formula, case, method, remark, quadrupole coupling eQVzz/h of ⁶⁹Ga [MHz], net spin on the atom (in its Voronoi cell) [electrons]
GaN (gallium(III) nitride), "Mg–F defect pair (Mg_{Ga}–F_{N}), charge 0, spin 1/2, about C1 symmetry, nucleus: Ga with 4 N at 1.94 to 1.95 Å, 3.14 Å from the atom with the most spin", DD-PBE0 on HSE06 geometries, this charge is never the stable one, 2.42, 0.010